DFT results

Q: What does r2SCAN give for AuMn7N2 [P4/mmm]?
A: The volume is 12.8 Å3/atom.

Q: What does r2SCAN give for Mn2Ru4GaGe [R-3m]?
A: The maximum magnetic moment on an individual atom is 3.19 μB, the magnetisation μ0M is 0.00 T, the absolute DOS spin polarization at EF is 0.00 % and the ferromagnetic stabilization energy relative to the lowest competing magnetic order is -73 meV per magnetic atom.

Q: What does derived from HSE06, and from the study of doping limits (r2SCAN+rVV10, against HSE06's band edges) give for rock-salt strontium telluride?
A: The energy difference between the n-type and p-type doping limits is 4.39 eV.

Task: estimate the r2SCAN result for Fe15TiP64 [C2].
Answer: elastic shear modulus 122 GPa and Young modulus 284 GPa

Q: What does r2SCAN+rVV10 give for SnHgS [P21/m]?
A: The elongation of the Wulff shape is 1.62, the flatness of the equilibrium crystal shape is 1.041, the relative area of the most exposed facet family in the Wulff construction is 25 %, the surface energy weighted by Wulff facet area fractions is 0.29 J m⁻², the formation energy of a 5 nm nanoparticle is -0.190 eV per atom and the sphericity of the equilibrium crystal shape is 0.91.

Task: estimate the r2SCAN result for IrErP [Pnma].
Answer: elastic shear modulus 97 GPa and Young modulus 245 GPa

Task: estimate the r2SCAN result for a F interstitial in Al4Co [Cmmm] (remark: with a doubt in its output).
Answer: interstitial fluorine binding energy 2.82 eV

Q: What does the study of a defect (r2SCAN, against HSE06's band edges, with one trapped carrier's self-interaction removed) give for an O interstitial in In2ZnAg2S5 [Cm]?
A: The E_f(defect) at EF = (EV + EC)/2 for the most favorable chemical potentials is 1.64 eV and the interstitial E_f at EF = Eg/2 (elemental chemical potential) is -0.28 eV.

Task: estimate the r2SCAN+rVV10 result for Al2RhMn [I4/mmm].
Answer: volume 13.5 Å3/atom

Task: estimate the r2SCAN result for Ir5MgSc6 [Immm] (remark: with most of the surface rearranged).
Answer: elongation of the Wulff shape 1, flatness of the equilibrium crystal shape 1.04, relative area of the most exposed facet family in the Wulff construction 21 %, surface energy weighted by Wulff facet area fractions 1.677 J m⁻², formation energy of a 5 nm nanoparticle -0.739 eV per atom and sphericity of the equilibrium crystal shape 0.96

Task: estimate the r2SCAN+rVV10 result for cadmium arsenate(210) surface [P21/c].
Answer: surface energy per unit area 0.76 J m⁻²

Task: estimate the r2SCAN result for Ir2Co [Immm].
Answer: compression modulus 300 GPa